crystal	system	method	remark	result
fluorinated m-ZrO2 (001) surface, bridging F density 7.5 nm⁻², following replacement of 3.7 O nm⁻² at 2 F per O	reaction O(surface) + F2(g) → 2 F(surface) + 1/2 O2(g), 1.07 nm² supercell	rev-vdW-DF2//r2SCAN+rVV10	not checked against measurements	mean differential reaction energy over the range from zero to this coverage -4.51 eV
initially bare GaN(10-10), after adsorbing 1.0 HBr per nm²	0.99 nm² cell	r2SCAN+rVV10	from a provisional projection	initial mean ICOHP of intact Ga–N backbonds, surface Ga later bonded to 1 added Br -6.69 eV; post-modification mean ICOHP of surviving back bonds to N at surface Ga bonded to 1 added Br -5.42 eV
otherwise clean GaAs(001)-c(4×4)β	reaction C(CH3)3* → H* + CH2C(CH3)2(g) (β-hydride elimination; the group's β H atom goes to a surface As atom that is two bonds from its site) at the two atoms of one dimer (As-C(CH3)3 and bare As), the dimer is the middle one of its block, 1.28 nm² cell	RPBE//r2SCAN+rVV10	not checked against measurements; a higher saddle may lie on the way; the saddle covers only part of the step	activation energy barrier (E_a) 0.96 eV
vitreous MgAl2O4	one Ne atom, most stable site in a single supercell, center 2.46 Å from the nearest unperturbed host atom, shortest guest–host distance d(Ne–O) = 2.58 Å	rev-vdW-DF2 on r2SCAN+rVV10 geometries	not checked against measurements; a learned potential made the glass	incorporation energy relative to the isolated gas species (negative if bound) 0.45 eV
O vacancy near the interface of SiO2 on Si3N4 (model 2)	distance to interface 1 = 4.2 Å, in a-SiO2, Si coordination number 2	HISS	one site in one model; the same calculation in HSE06 missed its lab check	disproportionation energy U_eff for 2 D^q → D^(q+1) + D^(q−1), q = +1 -3.44 eV
amorphous In-Ga-Zn oxide (In:Ga:Zn = 1:3:6)	O atom (bonded to 2 In and 2 Zn; 2.40 Å from the defect) at an O vacancy holding one H (charge +1; as H on metal; the missing O was bonded to 1 Ga and 3 Zn; nearest metals Ga at 1.7 Å, Zn at 2.0 Å, Zn at 2.1 Å, Zn at 2.6 Å and Zn at 3.4 Å)	HSE06 on r2SCAN geometries	such values missed their lab check; a learned potential made the glass	electric quadrupole coupling constant C_Q of the O-17 nucleus 1.50 MHz
(100)-oriented Si0.5Ge0.5 with a 2×1 surface whose dimer atoms each carry one H	etch step (*Ge)(*Si)(*SiH)GeH + H(g) → (*Ge)(*SiH)GeH2 + *Si• (H• breaking the Ge-Si back bond, from the Ge side), at a site with one Ge that starts bonded to H at 1.54, Si at 2.40, Si at 2.46 and Ge at 2.44 Å, whose 2.40 Å bond breaks, 1.22 nm² cell	HSE06-D3(BJ)//r2SCAN+rVV10	its k-points omit Γ, so the gap may be too wide; one random arrangement of the alloy	theoretical thin-slab energy gap before the reaction step, taking surface states into account 2.07 eV; vacuum-aligned HOMO level of the starting slab -5.26 eV; pre-reaction lowest unoccupied energy level of the slab with respect to vacuum -3.19 eV; theoretical electronic gap of the thin slab model with surface-bound products, counting surface states 1.14 eV
diffusion of the interstitial O along the coincidence interface of tetragonal MoSi2(110) with N-terminated TiN(111)	4:9 surface unit cells, twist angle 0.1°, in-plane strain in TiN of 0.9% and 0.6%	r2SCAN	this method missed its lab check; an idealized interface	[-111] migration barrier 1.41 eV; migration energy in the plane, orthogonal to [-111] 1.41 eV; minimum migration barrier over directions, relative to the bulk value 0.55 eV; migration barrier in the easiest direction minus the bulk's, plus the segregation energy -3.03 eV
Pca2_1 Hf0.5Zr0.5O2(111) ferroelectric capacitor with Pt(111) electrodes under short-circuit boundary conditions	6 cation planes thick, ordered alloy, fcc Pt strained to fit the film, abrupt single-domain model, polarization counted from cubic fluorite, with Ta in place of all the outermost cations and 1/2 O added for each outermost cation at its top interface, polarized toward the top interface	TASK on r2SCAN+rVV10 geometries	not checked against measurements; an electrode reconstructed; an electrode reconstructed in the reference capacitor	ΔΦ_Bn (top interface, vs. stoichiometric interface) -0.46 eV
adsorbate-free Pt(111)	surface Pt atom (bonded to 9 Pt, and to N and 3 Si of the adsorbate; 0.1 Å below the adsorbate-free surface's top heavy atom) beside reacted trisilylamine (split into H3NSi3 (on Pt) and 6 × H (on Pt)), at a coverage of 0.94/nm²	r2SCAN+rVV10	other products may be lower	shortest Pt-Pt bond distance 2.70 angstrom; longest Pt–Pt bond length 2.83 angstrom; length of the Pt-N bond to the adsorbed species 2.37 angstrom; length of the Pt-Si bond to the adsorbed species 2.70 angstrom
polar orthorhombic (Pca21) Hf0.5Zr0.5O2 with La on 6.25% of the cation sites, Ce on 3.12% of the cation sites and compensating vacancies on 1.56% of the O sites	stress-free, one quasi-random Zr15Hf14La2CeO63 cell, uniform polarization reversal with oxygen crossing the cation planes, through Pbcm	HSE06 on r2SCAN+rVV10 geometries	-	theoretical E_gap (at the transition state) 3.7 eV
the reaction Rh(C2H4)2(Cp)* → Rh(C2H4)2* + (Cp)* on Rh(111) precovered with 1.3 (Cp) per nm²	1.57 nm² cell	rev-vdW-DF2	this method missed its lab check on clean surfaces' barriers; the path may rise further; only an estimate, as no saddle converged	intrinsic activation energy of the surface step, from the adsorbed reactant 0.48 eV